DFT results

Calculations on vacancy-mediated migration of manganese in cubic ScAl [Pm3̄m] (on Sc's site, paired with a vacancy of Sc) with RPBE on r2SCAN geometries (remark: the same calculation in r2SCAN missed its lab check; the whole cell distorts, so it may depend on the cell's size; an upper bound) yield a Q at fixed vacancy concentration of 1.33 eV.

With r2SCAN, we obtain for vacancy-mediated migration of platinum in hexagonal tantalum nitride [P6̄2m] (on Ta's site, paired with a vacancy of Ta) (remark: this method missed its lab check; may not be converged with the cell's size) a Q at fixed vacancy concentration of 3.46 eV.

With RPBE on r2SCAN geometries, we obtain for Si migration by the vacancy mechanism in OsAl [Pm-3m] (on Al's site, paired with a vacancy of Al) (remark: the same calculation in r2SCAN missed its lab check; an upper bound) a Q at fixed vacancy concentration of 3.44 eV.

Calculations on vacancy-mediated migration of iron in hexagonal titanium silicon carbide [P6₃/mmc] (on Si's site, paired with a vacancy of Si) with RPBE on r2SCAN geometries (remark: the same calculation in r2SCAN missed its lab check; a lower path may be missing) yield a Q at fixed vacancy concentration of 0.81 eV.

Calculations on Ca migration by the vacancy mechanism in AuAl2 [Fm-3m] (on Al's site, paired with a vacancy of Al) with optB86b-vdW on r2SCAN geometries (remark: the same calculation in r2SCAN missed its lab check; may not be converged with the cell's size) yield a Q at fixed vacancy concentration of 0.45 eV.

With RPBE on r2SCAN geometries, we obtain for Si migration by the vacancy mechanism in IrAl [Pm-3m] (on Ir's site, paired with a vacancy of Ir) (remark: the same calculation in r2SCAN missed its lab check; an upper bound) a Q at fixed vacancy concentration of 3.39 eV.

With PBEsol on r2SCAN geometries, we obtain for vacancy-mediated migration of tin in cubic platinum dialuminide [Fm3̄m] (on Al's site, paired with a vacancy of Al) (remark: the same calculation in r2SCAN missed its lab check) a Q at fixed vacancy concentration of 0.78 eV.

Calculations on Mn migration by the vacancy mechanism in VN [P-6m2] (on V's site, paired with a vacancy of V) with PBEsol on r2SCAN geometries (remark: the same calculation in r2SCAN missed its lab check) yield a Q at fixed vacancy concentration of 2.54 eV.